NaHCl2 (R-3m) by r2SCAN → electron DOS mass mde 0.46 m0, effective density of states at the conduction band edge at 300 K 7.8e+18 cm⁻³, energy separation to the next conduction band 1.53 eV, valence-band hole effective mass 1.4 m0, density-of-states mass md* for holes 7.1 m0, VB effective density of states at 300 K 4.7e+20 cm⁻³
SrCu4P3 (P4/mmm) by r2SCAN → unscreened Drude ħω_p 4.19 eV, lowest plasmon energy ħω_pl 16.48 eV, solar absorptance αs (opaque) 57 %, VLT (10 nm film) 43 %, spectral width of the hyperbolic regime 0.00 eV, average interband dielectric loss factor ε″ over the 800–2500 nm band 8.9
ZnCr(BO3)2 (R-3) by r2SCAN+U → VB effective density of states at 300 K 4.1e+20 cm⁻³, VB1–VB2 splitting in the spin channel of the VBM 0.08 eV, absolute energy difference between the majority- and minority-spin VBMs 0.38 eV
CeRh2Ge2 (I4/mmm) by r2SCAN → Ge 4s electron count per atom (filled states) 1.3, occupied Ge 4s band center relative to the Fermi level -9.52 eV, Ge 4p electron count per atom (filled states) 2.7, occupied Ge 4p band center relative to the Fermi level -3.75 eV